DFT results

When the (112) facet of TiWNi6 [P4/mmm] is calculated with r2SCAN meta-GGA (remark: on (112), with the saddle 0.82 eV below the gas), the r2SCAN H2S(g) dissociative chemisorption barrier is 0.00 eV.

We ran r2SCAN meta-GGA on the (112) facet of Ce2PdGa7 [P4mm] (remark: on the PdGa side of (112), with the saddle 0.63 eV below the gas) and found that its r2SCAN H2S(g) dissociative chemisorption barrier is 0.00 eV.

We ran r2SCAN meta-GGA on the (11-2) facet of Pd7Ga3 [C2/m] (remark: on (11−2), with the saddle 0.58 eV below the gas) and found that its r2SCAN H2S(g) dissociative chemisorption barrier is 0.00 eV.

We ran r2SCAN meta-GGA on the (010) facet of BaPd4P2 [Cmmm] (remark: on (010), with the saddle 0.38 eV below the gas) and found that its r2SCAN H2S(g) dissociative chemisorption barrier is 0.00 eV.

We ran r2SCAN meta-GGA on the (100) surface of La2Pt3GaSi4 [P-4m2] (remark: on the LaPtGaSi2 side of (100), with the saddle 0.43 eV below the gas) and found that its r2SCAN H2S(g) dissociative chemisorption barrier is 0.00 eV.

When the (111) facet of Li2PdSn [F-43m] is calculated with r2SCAN meta-GGA (remark: on the first side of (111), with the saddle 0.43 eV below the gas), the r2SCAN H2S(g) dissociative chemisorption barrier is 0.00 eV.

We ran r2SCAN meta-GGA on the (20-1) facet of Y2PtGa3 [Cm] (remark: on the first side of (20−1), with the saddle 0.58 eV below the gas) and found that its r2SCAN H2S(g) dissociative chemisorption barrier is 0.00 eV.

We ran r2SCAN meta-GGA on the (0001) surface of Ca3Ni6SiB2 [R-3m] (remark: on (0001), with the saddle 0.60 eV below the gas) and found that its r2SCAN H2S(g) dissociative chemisorption barrier is 0.00 eV.

When the (101) facet of Ni2HfSi [Pnma] is calculated with r2SCAN meta-GGA (remark: on (101), with the saddle 0.81 eV below the gas), the r2SCAN H2S(g) dissociative chemisorption barrier is 0.00 eV.

When the (01-12) facet of Mg2Ni3Si Laves phase is calculated with r2SCAN meta-GGA (remark: on (01−12), with the saddle 0.71 eV below the gas), the r2SCAN H2S(g) dissociative chemisorption barrier is 0.00 eV.

When the (0001) facet of La2Pt6Al [P-3m1] is calculated with r2SCAN meta-GGA (remark: on (0001), with the saddle 0.04 eV below the gas), the r2SCAN H2S(g) dissociative chemisorption barrier is 0.00 eV.

We ran r2SCAN meta-GGA on the (112) surface of TmPdGa5 [P4/mmm] (remark: on (112), with the saddle 0.28 eV below the gas) and found that its r2SCAN H2S(g) dissociative chemisorption barrier is 0.00 eV.